Calculated properties

- SrLaGaSnO6 (P21): HSE06 calculated least direct gap 4.43 eV
- Ni2Be5 (P6/mmm, no. 191): r2SCAN formation energy -0.19 eV/atom
- MnGaV2O8 (P-1, no. 2): derived from displacements and Berry phases for the dielectric response (r2SCAN+U) lowest polar vibration 107 cm⁻¹
- LaFe3IrSb12(12-32) slab (R-3, no. 148), NM calculation: r2SCAN surface energy 1.13 J/m2
- ZnBeSi2N4 (I-4, no. 82): r2SCAN bulk modulus 224 GPa
- NaNb2CO2 (P6_3/mmc, no. 194), spin-orbit: if heavy: r2SCAN with the coupling to phonons Sommerfeld coefficient γ in r2SCAN, with any correction for spin-orbit coupling 4.47 mJ/(mol K²)
- Hf2O3Se (P2_1, no. 4): HSE06, on the structure from r2SCAN+rVV10 electronic permittivity in HSE06 5.55
- ErMn4Fe2Sn6 (Cmm2, no. 35): r2SCAN+DMFT at 600 K with a fixed double counting, paramagnetic, from the conductivity under 0.5 eV plasma energy of the conductivity under 0.5 eV by DMFT 3.24 eV
- Ti4NbN5 (I4/m), spin-orbit: if heavy: isotropic Eliashberg theory in r2SCAN superconducting temperature by isotropic Eliashberg theory in r2SCAN, with any correction for spin-orbit coupling 13.7 K
- CdZnSb2 (P21/c): derived from AMSET without the carriers' screening of phonons (r2SCAN's bands fitted to HSE06's, with spin-orbit coupling), and from the phonons' Boltzmann equation (r2SCAN) peak figure of merit with holes at 600 K for the lattice scaled from 300 K 1.36
- KNa5(O2)3 (Amm2, no. 38): r2SCAN calculated band gap 2.59 eV
- Cu2CdSiTe2S2 (C2, no. 5): phonons at Γ and the response to a field (r2SCAN) static permittivity, as AMSET was given it 11.4, polar phonon's effective energy 24 meV
- Ra2U2O7 (Imma), temperature: 600: r2SCAN+U (remark: without scattering by spins) lattice thermal conductivity in its best direction at 600 K by the Boltzmann equation in r2SCAN+U 1.20 W/(m K), mean lattice thermal conductivity with one isotope of each element at 600 K by the Boltzmann equation in r2SCAN+U 1.17 W/(m K), lattice thermal conductivity along a at 600 K by the Boltzmann equation in r2SCAN+U 1.12 W/(m K), lattice thermal conductivity along b at 600 K by the Boltzmann equation in r2SCAN+U 1.20 W/(m K), lattice thermal conductivity along c at 600 K by the Boltzmann equation in r2SCAN+U 1.20 W/(m K)
- Li2HfTiIr2GeSi (P-4m2, no. 115): r2SCAN formation energy -0.85 eV/atom
- Rb3K3BaHfNb6O21 (R3): r2SCAN, of the electrons alone, at long wavelengths birefringence 0.075, refractive index 2.210
- BiAsTe2S (R3m), (11-20) surface: r2SCAN+rVV10 surface energy 0.42 J/m2
- Ti3NbW2C6 (C2/m, no. 12): PBEsol density 9.22 g/cm³, energy above competing phases 64 meV/atom, states at Fermi level 0.36 per eV per atom
- KLiO2 (P63/mmc): r2SCAN density 2.54 g/cm³, energy above competing phases 86 meV/atom, cohesive energy 3.34 eV/atom
- In2GeTe3 (Imm2), (101) surface: r2SCAN surface energy 0.24 J/m2
- Cu6Zn6Al (I4/mmm), (110) surface: r2SCAN work function 4.72 eV
- Ca2Ti3O8 (C2/m, no. 12): PBE0 volume 12.2 Å³/atom
- MgSiAs2 (Pna2_1, no. 33): r2SCAN, at 300 K with vibrations volume at 300 K with vibrations by r2SCAN 23.67 Å³ per atom
- W15O42(PO4)2 (R-3): r2SCAN (remark: without LO-TO splitting) highest zone-center phonon frequency 1347 cm-1
- MgAl2 (Fd-3m, no. 227): r2SCAN with the coupling to phonons Sommerfeld coefficient γ in r2SCAN 3.52 mJ/(mol K²)
- VReS4 (Pmma, no. 51), temperature: 300: r2SCAN+rVV10 lattice thermal conductivity in its best direction at 300 K by the Boltzmann equation in r2SCAN 81.26 W/(m K), mean lattice thermal conductivity with one isotope of each element at 300 K by the Boltzmann equation in r2SCAN 47.49 W/(m K), share of the heat-carrying phonons' scattering that is by four-phonon collisions at 300 K by the Boltzmann equation in r2SCAN 2.0 %, free path beyond which half of the heat is carried at 300 K by the Boltzmann equation in r2SCAN 166.6 nm, lattice thermal conductivity along a at 300 K by the Boltzmann equation in r2SCAN 3.13 W/(m K), lattice thermal conductivity along b at 300 K by the Boltzmann equation in r2SCAN 81.26 W/(m K)
- InSnTe2 (P4/mmm, no. 123): r2SCAN+rVV10 bulk modulus 47 GPa
- Sc5Zr2TiN8 (R-3m, no. 166): r2SCAN formation energy -2.10 eV/atom
- KBa3Bi4O12 (P-42m, no. 111): r2SCAN+rVV10 width of the clear window above the lowest plasmon 0.61 eV, width of the hyperbolic range of photon energy 0.01 eV, chroma C* 22, lightness L* 30, redness a* -8, yellowness b* -20
- Ba3GaN3 (P21/c), temperature: 900, bands: hse06, carriers: electrons, doping: 19: strained cells' stresses (r2SCAN) longitudinal modulus, as AMSET was given it 96 GPa
- ThMg3Ru4 (R-3m, no. 166): r2SCAN bulk modulus 132 GPa
- ZnBe4Te5 (I-4m2): HSE06 calculated band gap 2.60 eV
- TlIn2S4 (I-4, no. 82): r2SCAN (remark: the magnetic order is undecided) net magnetic moment 0.04 μB/atom